According to r2SCAN, migration of the zirconium interstitial in alumina (corundum, q=+4) (remark: 2 of the search's elastic bands or relaxations gave no result, which could hide a lower path; this method missed its lab check) has an energy barrier for migration in three dimensions of 4.26 eV. According to r2SCAN, Sn migration by the vacancy mechanism in YOF (R-3m) (rhombohedral, on Y's site, paired with a vacancy of Y, charge -2) has a migration barrier in the (0 0 1) plane of 3.24 eV and a highest transition-state energy among solute hops of 2.08 eV. At the HSE06 level, migration of the nitrogen interstitial in YAG (Ia$\bar{3}$d, no. 230) (garnet, q=+3) shows a 3D migration energy barrier E$_m$ of 1.31 eV. According to RPA+ on r2SCAN's orbitals, hafnium vacancy diffusion in hafnium oxide (monoclinic, q=-4) (remark: not checked against measurements) has a migration barrier for the second-shortest hop (3.42 Å) of 3.11 eV. According to HSE06, diffusion of tellurium-site phosphorus via tellurium vacancies in cadmium telluride (F$\bar{4}$3m, no. 216) (zinc-blende, q=+1) has a 3D migration energy barrier E$_m$ of 1.92 eV and a highest transition-state energy among solute hops of 1.92 eV. At the HSE06 level, migration of the beryllium interstitial in zinc sulfide (zinc-blende, q=+2) (remark: this method missed its lab check) shows an energy barrier for migration in three dimensions of 1.39 eV. At the HSE06 level, migration of the hydrogen interstitial in silicon nitride (β-phase, q=+1) (remark: this method missed its lab check) shows a diffusion barrier along [0 0 1] of 1.24 eV. At the HSE06 level, Al migration by the interstitial mechanism in TiO2 (anatase, charge +3) (remark: this method missed its lab check) shows an energy barrier for migration in three dimensions of 1.12 eV. At the r2SCAN+rVV10 on a learned potential's paths level, Li migration by the interstitial mechanism in KLiTe (P4/nmm) (charge: 1, path: the easiest) shows a migration energy barrier of 0.40 eV. According to RPA+ on r2SCAN's orbitals, migration of the fluorine interstitial in gallium arsenide (zinc-blende, q=-1) (remark: not checked against measurements) has an energy barrier for migration in three dimensions of 1.07 eV. At the HSE06 level, Si migration by the interstitial mechanism in In2O3 (Ia-3) (bixbyite, charge +4) shows a 3D migration energy barrier E$_m$ of 2.52 eV. At the RPA+ on HSE06's orbitals level, migration of the silver interstitial in silicon carbide (4H, q=+1) (remark: this method missed its lab check) shows a migration barrier in the (0 0 1) plane of 0.53 eV. According to r2SCAN, migration of the silicon interstitial in zinc selenide (F$\bar{4}$3m, no. 216) (zinc-blende, q=0) has a 3D migration energy barrier E$_m$ of 0.67 eV. According to HSE06 on a learned potential's paths, oxygen vacancy diffusion in YLa$_3$O$_6$ (Ia$\bar{3}$, no. 206) (ion charge: -2, path: the easiest) has a migration energy barrier of 0.74 eV. At the HSE06 level, migration of the cobalt interstitial in boron nitride (P6$_3$/mmc, no. 194) (hexagonal, q=+1, unpaired electrons: 2) shows a migration barrier in the (0 0 1) plane of 0.75 eV. According to r2SCAN, Ga migration by the vacancy mechanism in ZnO (P63mc) (wurtzite, on Zn's site, paired with a vacancy of Zn, charge -1) has a migration barrier in the (0 0 1) plane of 1.45 eV, a highest transition-state energy among solute hops of 1.45 eV and an upper bound for the barrier height of long-range 3-D migration of 1.86 eV. At the RPA+ on HSE06's orbitals level, S migration by the vacancy mechanism in La2O3 (hexagonal, on O's site, paired with a vacancy of O, charge +2) (remark: this method missed its lab check) shows a migration barrier in the (0 0 1) plane of 1.73 eV. According to HSE06, migration of the beryllium interstitial in strontium titanate (tetragonal, q=+2) (remark: this method missed its lab check) has an energy barrier for migration in three dimensions of 1.31 eV. At the HSE06 level, migration of the palladium interstitial in molybdenum disulfide (P6$_3$/mmc, no. 194) (bulk 2H, q=0) shows a migration barrier in the (0 0 1) plane of 0.60 eV. According to HSE06, migration of the iron interstitial in tin monoxide (P4/nmm, no. 129) (tetragonal, q=+1, unpaired electrons: 3) has a migration barrier in the (0 0 1) plane of 0.43 eV. According to RPA+ on HSE06's orbitals, migration of the boron interstitial in calcium fluoride (fluorite-type, q=-1, unpaired electrons: 2) (remark: this method missed its lab check) has an energy barrier for migration in three dimensions of 0.91 eV. At the r2SCAN+rVV10 on a learned potential's paths level, migration of the potassium interstitial in KC$_6$O$_3$NH$_2$Cl$_2$ (P$\bar{1}$, no. 2) (ion charge: 1, path: the easiest) shows a migration energy barrier of 0.45 eV. At the RPA+ on r2SCAN's orbitals level, diffusion of aluminum-site scandium via aluminum vacancies in aluminum nitride (wurtzite, q=-3) (remark: this method missed its lab check) shows a migration barrier in the (0 0 1) plane of 2.46 eV. According to RPA+ on HSE06's orbitals, Cu migration by the interstitial mechanism in Si (diamond-cubic, charge 0, unpaired electrons: 1) (remark: At the lowest form or the saddle a carrier is only weakly bound, and spreads over much of the supercell; HSE06's gap at that k-point is only 0.32 eV in one structure, and the RPA is unsure at small gaps; The program warned of gap_may_close and lost_moment) has an energy barrier for migration in three dimensions of 0.24 eV.